Computed values

r²SCAN gives the neutral point defect Ti_Al (site 1 of 8) in Al8 Mo1 Ti3 (space group Imm2) (24-atom cell) an average DOS within approximately ±0.4 eV of the Fermi level of 0.532 states/eV per atom.
GGA-PBEsol predicts that the (0001) facet of β-Ge3N4 (4.6 Å film) has a valence band maximum below the vacuum level of 6.14 eV.
GGA-PBE predicts that the (11-20) facet of As1 B1 Bi1 In1 (space group R3m) (8.3 Å film) has a computed electronic band gap of 0.40 eV.
MACE-MPA-0 (machine-learned potential) predicts that As1 Br3 In1 Y1 (space group Pmmm) has a formation energy referenced to the P4/mmm phases of Y2AsBr3 and In2AsBr3 of -5.708 meV per atom.
r²SCAN gives a sheet of 1T-HfSe2 (space group P-3m1) (3 layers) a valence band maximum below the vacuum level of 5.79 eV.
GGA-PBEsol predicts that N1 Nb1 (space group I41md) has an a-axis length of 2.885 Å, a unit-cell edge length c of 10.24 Å, a crystallographic density Dx of 8.333 g/cc, a mean nearest-neighbour distance of 2.205 Å and a shortest interatomic distance of 2.205 Å. When N1 Nb1 (fcc, Fm-3m) is measured, the density is 8.4 g/cm³ (298 K).
PBE0 predicts that NiO8ICl (space group R3) has a computed electronic band gap of 4.63 eV.
GGA-PBEsol predicts that the (001) surface of Ba2CuO3 (space group Immm) (19.4 Å film) has a mean nearest-neighbour distance of 2.183 Å, a film thickness t from the outermost nuclear positions of 16.77 Å and a shortest interatomic distance of 1.889 Å.
r²SCAN predicts that the (11-20) facet of delafossite CuInO2 (10.1 Å film) has a valence band maximum below the vacuum level of 4.50 eV.
r²SCAN gives the point defect Ba_K (site 2 of 2) in K2 Mo1 O4 (space group P-1) (1 in 8) a total magnetization of the cell of 1 Bohr magnetons.
PBE+D4 predicts that a nanosheet of O4 P1 Sb1 (space group P21/m) (2 layers) has a CBM depth below vacuum of 2.76 eV.
rev-vdW-DF2 predicts that the (11-20) facet of C4 Mo1 Si3 (space group P3m1) (6.2 Å film) (remark: doubtful: it includes the strain energy of another functional's geometry) has a γ_surf of 2.60 J/m².